| Formula | Space group | System | Method | Remark | Result |
|---|---|---|---|---|---|
| ordered Hf₀.₅Ti₀.₅GeSi | No. 5 | (100) surface plane, film thickness 4.4 Å | r²SCAN | - | density of states within about 0.2 eV of the Fermi energy 0.586 states/eV per atom |
| Y₂Al₃As₂ | - | (001) film, ca. 14 Å thick, in the ordered crystal's own setting, outermost As sites occupied by Bi | GGA-PBE | - | density of states within about 0.2 eV of the Fermi energy 0.350 states/eV per atom |
| NbW₂MoSi₈ | No. 65 | (010) surface plane, film thickness 4.0 Å | r²SCAN | - | density of states within about 0.2 eV of the Fermi energy 0.977 states/eV per atom |
| PtAu | No. 166 | (101̄0) surface plane, film thickness 6.5 Å | r²SCAN | - | density of states within about 0.2 eV of the Fermi energy 0.852 states/eV per atom |
| CsCl-type PdIn | - | (110) surface plane, film thickness 13.8 Å | BLYP | - | density of states within about 0.2 eV of the Fermi energy 0.420 states/eV per atom |
| ordered W₀.₅Mo₀.₅Ge₀.₅Si₁.₅ | No. 38 | (010) surface plane, film thickness 4.6 Å | r²SCAN | - | density of states within about 0.2 eV of the Fermi energy 0.604 states/eV per atom |
| AuAgIn | No. 160 | (112̄0) surface plane, film thickness 6.2 Å | r²SCAN | doubtful: the k-mesh, or the interpolation on it, may be too coarse | density of states within about 0.2 eV of the Fermi energy 0.364 states/eV per atom |
| ZrTi₂N₃ | No. 139 | (110) surface plane, film thickness 4.4 Å | LDA | - | density of states within about 0.2 eV of the Fermi energy 0.493 states/eV per atom |
| Sc3Cd | P63/mmc | (0001) surface, 7.8 Å film | GGA-PBE | - | density of states within about 0.2 eV of the Fermi energy 2.048 states/eV per atom |
| RuCuAl₄ | No. 123 | (101) surface plane, film thickness 6.7 Å | GGA-PBEsol | doubtful | density of states within about 0.2 eV of the Fermi energy 0.511 states/eV per atom |
| TiSi₂ | - | (001) film, film thickness ~9 Å | SCAN | - | density of states within about 0.2 eV of the Fermi energy 0.717 states/eV per atom |
| Al₂CS | No. 160 | (112̄0) surface plane, film thickness 5.1 Å | LDA | - | density of states within about 0.2 eV of the Fermi energy 0.240 states/eV per atom |
| NbMo2CN2 | P3m1 | (11-20) surface, 4.4 Å film | GGA-PBE | - | density of states within about 0.2 eV of the Fermi energy 0.688 states/eV per atom |
| HfZr | P-6m2 | (11-20) surface, 9.7 Å film | GGA-PBE | doubtful | density of states within about 0.2 eV of the Fermi energy 0.893 states/eV per atom |
| PtNiAl₂ | No. 47 | (110) surface plane, film thickness 6.4 Å | r²SCAN | doubtful | density of states within about 0.2 eV of the Fermi energy 0.484 states/eV per atom |
| TiNbSi₂ | No. 71 | - | GGA-PBE | - | density of states within about 0.2 eV of the Fermi energy 0.489 states/eV per atom; ⟨vF⟩ 5.252 10⁵ m/s |
| NiSi | - | (001) film, approx. thickness 8 Å, Ge instead of the outermost Si | GGA-PBE | doubtful | density of states within about 0.2 eV of the Fermi energy 0.399 states/eV per atom |
| TiPtSi₂ | - | (010) film, ca. 9 Å thick, in the ordered crystal's own setting, outermost Si sites occupied by Ge | r²SCAN | - | density of states within about 0.2 eV of the Fermi energy 0.519 states/eV per atom |
| MgAl₂ | - | (0001) film, approx. thickness: 7 Å, orientation: {111} (parent cubic basis), substitution: Tl for outermost Al | LDA+SOC | - | density of states within about 0.2 eV of the Fermi energy 0.438 states/eV per atom |
| CaInAl₂As | No. 156 | - | GGA-PBE | - | density of states within about 0.2 eV of the Fermi energy 0.393 states/eV per atom |
| WTe2 | Pmn21 | sheet, 2 layers | r²SCAN | - | density of states within about 0.2 eV of the Fermi energy 0.155 states/eV per atom |
| Sr₂CuO₃ | No. 71 | (001) surface plane, film thickness 19.0 Å | GGA-PBE | doubtful | density of states within about 0.2 eV of the Fermi energy 0.119 states/eV per atom |
| TaRu₃ | No. 221 | (111) surface plane, film thickness 8.9 Å | WC | - | density of states within about 0.2 eV of the Fermi energy 1.066 states/eV per atom |
| WVO4 | Cmmm | (100) surface, 6.6 Å film | GGA-PBE | - | density of states within about 0.2 eV of the Fermi energy 0.292 states/eV per atom; spin polarization near the Fermi level 47.00 %; largest local magnetic moment (spin contribution) 0.998 μB |
| Al₃Ni₂ | - | (0001) film, film thickness ~10 Å | GGA-PBEsol | - | density of states within about 0.2 eV of the Fermi energy 0.256 states/eV per atom |
| Ba3Al2Si2 | Immm | - | GGA-PBE | - | density of states within about 0.2 eV of the Fermi energy 0.490 states/eV per atom |
| LaCu2In | - | (110) film, about 7 Å thick, with Au for the outermost In | revPBE | - | density of states within about 0.2 eV of the Fermi energy 0.593 states/eV per atom |
| Ti₂NbN₃ | No. 139 | (001) surface plane, film thickness 19.4 Å | GGA-PBE | - | density of states within about 0.2 eV of the Fermi energy 0.447 states/eV per atom |
| TaNb₂N₃ | No. 38 | - | GGA-PBEsol | - | density of states within about 0.2 eV of the Fermi energy 0.088 states/eV per atom |
| Mn₂Fe₃ | No. 12 | (001) surface plane, film thickness 8.8 Å | GGA-PBEsol | - | density of states within about 0.2 eV of the Fermi energy 1.150 states/eV per atom; spin polarization near the Fermi level 27.24 %; largest local magnetic moment (spin contribution) 3.298 μB |
| TiGa₃ | No. 221 | (111) surface plane, film thickness 9.1 Å | WC | - | density of states within about 0.2 eV of the Fermi energy 0.374 states/eV per atom |
| CaLaCd₂ | - | (110) film, approx. thickness 11 Å, Sc instead of the outermost Ca | GGA-PBEsol | - | density of states within about 0.2 eV of the Fermi energy 1.061 states/eV per atom |